C13H11ClN2O2 [P-1] was studied in r2SCAN+rVV10, where its effective mass mn* for electrons 8° away from [111] equals 15 m0 and its effective mass mn* for electrons 25° away from [1−10] equals 28 m0.
Within r2SCAN+rVV10, NaAuNpSe3 [Cmcm] is found to have an electron m* (∥ a) of 2.6 m0, a me* along c of 4.2 m0 and an effective mass of electrons along the crystallographic b axis of 12 m0.
Within r2SCAN+rVV10, SiBr2F10 [P21/c] is found to have a me* along c of 2.3 m0, an effective mass of electrons along the crystallographic b axis of 2.6 m0 and a me* (⊥ bc) of 3.1 m0.
Within r2SCAN+rVV10, C3H4N4 [P21/c] is found to have an effective mass mn* for electrons 5° away from [10−1] of 3.0 m0, an effective mass of electrons along the crystallographic b axis of 5.0 m0 and an effective mass mn* for electrons 17° away from [101] of 9.8 m0.
BaSr4H10 [R-3m] was studied in r2SCAN, where its effective mass of electrons in the (001) plane equals 0.54 m0 and its me* along c equals 0.85 m0.
Within r2SCAN+rVV10, Y3TeI7 [P3m1] is found to have an effective mass of electrons in the (001) plane of 0.86 m0.
Within r2SCAN+rVV10, NbOICl2 [C2] is found to have an electron effective mass at 7° from the c axis of 3.9 m0, an effective mass of electrons along the crystallographic b axis of 6.4 m0 and a mn* at 7° to the bc-plane normal of 13 m0.
InSBr [P21/c] was studied in r2SCAN+rVV10, where its me* at 9° from the ab-plane normal equals 0.38 m0, its effective mass of electrons along the crystallographic b axis equals 0.45 m0 and its electron effective mass me* at 9° from a equals 0.47 m0.
Na3Cr3TiO8 [R-3m] was studied in r2SCAN+U, where its effective mass of electrons in the (001) plane equals 3.9 m0 and its me* along c equals 22 m0.
K2AcPuTe4 [P2/m] was studied in r2SCAN+rVV10, where its electron effective mass me* at 9° from a equals 7.2 m0, its effective mass of electrons along the crystallographic b axis equals 23 m0 and its me* at 9° from the ab-plane normal equals 43 m0.
Within r2SCAN, La2Mo3O12 [P-421m] is found to have an effective mass of electrons in the (001) plane of 2.6 m0 and a me* along c of 2.7 m0.
Within r2SCAN, Cu2MgO4 [Cmcm] is found to have an electron m* (∥ a) of 0.78 m0, an effective mass of electrons along the crystallographic b axis of 1.9 m0 and a me* along c of 2.1 m0.
Within r2SCAN, Gd2W2O9 [Cmcm] is found to have a me* along c of 0.48 m0.
Within r2SCAN+rVV10, MnN4H8Cl2 [C2/m] is found to have a me* at 29° from the ab-plane normal of 3.8 m0, an effective mass of electrons along the crystallographic b axis of 4.2 m0 and an effective mass mn* for electrons 7° away from [10−1] of 7.6 m0.
Within r2SCAN+U, Sr2CoGaO5 [Cmc21] is found to have an electron m* (∥ a) of 8.7 m0.
Within r2SCAN+U, Ba3MnTi2O9 [P-3m1] is found to have an effective mass of electrons in the (001) plane of 1.5 m0 and a me* along c of 1.5 m0.
Sn3S2Cl2 [C2/m] was studied in r2SCAN+rVV10, where its me* at 3° from the ab-plane normal equals 0.18 m0, its effective mass of electrons along the crystallographic b axis equals 0.27 m0 and its electron effective mass me* at 3° from a equals 0.58 m0.
AgCr2O6 [P-1] was studied in r2SCAN+U, where its effective mass mn* for electrons 9° away from [1−10] equals 3.0 m0, its me* at 24° from the ab-plane normal equals 5.2 m0 and its effective mass mn* for electrons 13° away from [111] equals 14 m0.
Ca2YTcO6 [P21/c] was studied in r2SCAN, where its effective mass mn* for electrons 22° away from [101] equals 2.7 m0, its effective mass of electrons along the crystallographic b axis equals 6.3 m0 and its effective mass mn* for electrons 14° away from [10−1] equals 12 m0.
Within r2SCAN, Am3CmZr4O14 [R-3m] is found to have an effective mass of electrons in the (001) plane of 28 m0 and a me* along c of 21 m0.
Sr2ZnAs2 [Cmc21] was studied in r2SCAN+rVV10, where its me* along c equals 0.15 m0, its effective mass of electrons along the crystallographic b axis equals 0.17 m0 and its electron m* (∥ a) equals 0.19 m0.
Within r2SCAN+rVV10, BaPb2O2S [P21/m] is found to have an effective mass mn* for electrons 12° away from [10−1] of 0.43 m0, an effective mass of electrons along the crystallographic b axis of 0.47 m0 and an effective mass mn* for electrons 12° away from [101] of 2.3 m0.
Within r2SCAN+rVV10, Na2ThSnSe4 [P2/m] is found to have an effective mass of electrons along the crystallographic b axis of 0.65 m0, an effective mass mn* for electrons 3° away from [101] of 0.70 m0 and a conduction-band effective mass along the [10−1] axis of 6.5 m0.
Y(CN2)F [Cmcm] was studied in r2SCAN, where its effective mass of electrons along the crystallographic b axis equals 0.44 m0, its electron m* (∥ a) equals 0.73 m0 and its me* along c equals 0.76 m0.
Sr2La6Cu3IrO16 [C2/m] was studied in r2SCAN, where its effective mass of electrons along the crystallographic b axis equals 1.5 m0 and its electron effective mass me* at 5° from a equals 10 m0.
Rb6CuF12 [R-3] was studied in r2SCAN, where its effective mass of electrons in the (001) plane equals 21 m0 and its me* along c equals 12 m0.
Within r2SCAN+U+rVV10, Ra2MnCl6 [P21/c] is found to have an effective mass of electrons along the crystallographic b axis of 1.9 m0, an electron effective mass me* at 5° from a of 4.9 m0 and a me* at 5° from the ab-plane normal of 8.9 m0.
Within r2SCAN+U, Li2Ni3F8 [C2/m] is found to have an effective mass of electrons along the crystallographic b axis of 4.5 m0, an electron effective mass at 6° from the c axis of 15 m0 and a mn* at 6° to the bc-plane normal of 38 m0.
Within r2SCAN+rVV10, Na2H4TeO6 [C2/c] is found to have a conduction-band effective mass normal to the (001) plane of 0.53 m0, an electron m* (∥ a) of 0.54 m0 and an effective mass of electrons along the crystallographic b axis of 0.56 m0.
Within r2SCAN+rVV10, CrAt3 [R-3] is found to have an effective mass of electrons in the (001) plane of 2.8 m0 and a me* along c of 1.4 m0.
Within r2SCAN+rVV10, LiNpBr5 [C2/c] is found to have a mn* at 17° to the bc-plane normal of 10 m0, an effective mass of electrons along the crystallographic b axis of 29 m0 and an electron effective mass at 17° from the c axis of 36 m0.
Within r2SCAN+U, Na-ordered P2-NaCo2O4 [Pmmn] is found to have an electron m* (∥ a) of 1.7 m0, a me* along c of 1.8 m0 and an effective mass of electrons along the crystallographic b axis of 14 m0.